Simulation summary

Y₂Ni₄AsP₃ (P4̄m2) by r²SCAN => electrons per atom (filled shells, Y 4d) 2.3, electrons per atom (filled shells, Ni 3d) 8.9, band centre from the Fermi level (filled shells, Ni 3d) -2.55 eV, electrons per atom (filled shells, As 4s) 1.6, band centre from the Fermi level (filled shells, As 4s) -12.24 eV, electrons per atom (filled shells, As 4p) 3.6
Ba₃Mg₃In₈ (Immm) by r²SCAN => electrons per atom (filled shells, Ba 5p) 6.0, band centre from the Fermi level (filled shells, Ba 5p) -13.90 eV, electrons per atom (filled shells, In 5s) 1.3, band centre from the Fermi level (filled shells, In 5s) -5.53 eV, electrons per atom (filled shells, In 5p) 2.6, band centre from the Fermi level (filled shells, In 5p) -2.37 eV
Ba₂InAlTe₅ (Cmc2₁) by r²SCAN+rVV10 => electrons per atom (filled shells, Te 5s) 1.8, band centre from the valence band top (filled shells, Te 5s) -10.24 eV, electrons per atom (filled shells, Te 5p) 4.8, band centre from the valence band top (filled shells, Te 5p) -1.64 eV
hexagonal chlorapatite Ca₅(PO₄)₃Cl by r²SCAN => electrons per atom (filled shells, P 3p) 1.0, band centre from the valence band top (filled shells, P 3p) -4.70 eV, electrons per atom (filled shells, O 2p) 5.2, band centre from the valence band top (filled shells, O 2p) -2.38 eV, electrons per atom (filled shells, Cl 3p) 5.8, band centre from the valence band top (filled shells, Cl 3p) -1.83 eV
ScPd₅ (P6̄2m) by r²SCAN => electrons per atom (filled shells, Sc 3d) 1.6, band centre from the Fermi level (filled shells, Sc 3d) -2.66 eV, electrons per atom (filled shells, Pd 4d) 9.4, band centre from the Fermi level (filled shells, Pd 4d) -2.64 eV
Ag₂TeSe₄ (Pbam) by r²SCAN+rVV10 => electrons per atom (filled shells, Ag 4d) 9.8, band centre from the Fermi level (filled shells, Ag 4d) -4.13 eV, electrons per atom (filled shells, Te 5s) 2.0, band centre from the Fermi level (filled shells, Te 5s) -11.72 eV, electrons per atom (filled shells, Te 5p) 3.4, band centre from the Fermi level (filled shells, Te 5p) -4.26 eV
BaCa₂Sn (Cmcm) by r²SCAN => electrons per atom (filled shells, Ba 5p) 6.0, band centre from the Fermi level (filled shells, Ba 5p) -14.57 eV, electrons per atom (filled shells, Sn 5s) 1.7, band centre from the Fermi level (filled shells, Sn 5s) -7.11 eV, electrons per atom (filled shells, Sn 5p) 4.5, band centre from the Fermi level (filled shells, Sn 5p) -1.66 eV
Zr3ZnC (Cmcm) by r²SCAN => electrons per atom (filled shells, Zr 4d) 3.1, band centre from the Fermi level (filled shells, Zr 4d) -1.83 eV, electrons per atom (filled shells, Zn 3d) 9.9, band centre from the Fermi level (filled shells, Zn 3d) -7.06 eV, electrons per atom (filled shells, C 2p) 3.3, band centre from the Fermi level (filled shells, C 2p) -3.04 eV
C₁₈H₁₄BrNO₂S (P1̄) by r²SCAN+rVV10 => electrons per atom (filled shells, C 2p) 2.8, band centre from the valence band top (filled shells, C 2p) -4.61 eV, electrons per atom (filled shells, H 1s) 0.7, band centre from the valence band top (filled shells, H 1s) -5.29 eV, electrons per atom (filled shells, O 2p) 4.5, band centre from the valence band top (filled shells, O 2p) -3.88 eV
Cs₂NpNb₃O₁₂ (R3̄m) by r²SCAN => electrons per atom (filled shells, Cs 5p) 6.0, band centre from the valence band top (filled shells, Cs 5p) -6.45 eV, electrons per atom (filled shells, Np 6d) 1.7, band centre from the valence band top (filled shells, Np 6d) -3.69 eV, electrons per atom (filled shells, Np 5f) 3.5, band centre from the valence band top (filled shells, Np 5f) -2.41 eV
Mg₂RhIn (P4/mmm) by r²SCAN => electrons per atom (filled shells, Rh 4d) 8.9, band centre from the Fermi level (filled shells, Rh 4d) -2.03 eV, electrons per atom (filled shells, In 5s) 1.4, band centre from the Fermi level (filled shells, In 5s) -5.52 eV, electrons per atom (filled shells, In 5p) 2.7, band centre from the Fermi level (filled shells, In 5p) -3.09 eV
InSbS₃ (C2/m) by r²SCAN+rVV10 => electrons per atom (filled shells, S 3p) 4.6, band centre from the valence band top (filled shells, S 3p) -2.89 eV
Ti₄NbNi₄P₄ (I4/m) by r²SCAN => electrons per atom (filled shells, P 3p) 3.8, band centre from the Fermi level (filled shells, P 3p) -5.03 eV
LaY₂MgCo (P4/mmm) by r²SCAN => electrons per atom (filled shells, Co 3d) 8.0, band centre from the Fermi level (filled shells, Co 3d) -1.98 eV
LuUO₄ (R3̄m) by r²SCAN+U => electrons per atom (filled shells, U 5f) 2.5, band centre from the valence band top (filled shells, U 5f) -2.21 eV, electrons per atom (filled shells, O 2p) 4.7, band centre from the valence band top (filled shells, O 2p) -3.70 eV
BiVO4 (C2/c) by r²SCAN => electrons per atom (filled shells, Bi 6s) 1.8, band centre from the valence band top (filled shells, Bi 6s) -7.66 eV, electrons per atom (filled shells, Bi 6p) 1.1, band centre from the valence band top (filled shells, Bi 6p) -3.60 eV, electrons per atom (filled shells, V 3d) 3.0, band centre from the valence band top (filled shells, V 3d) -2.84 eV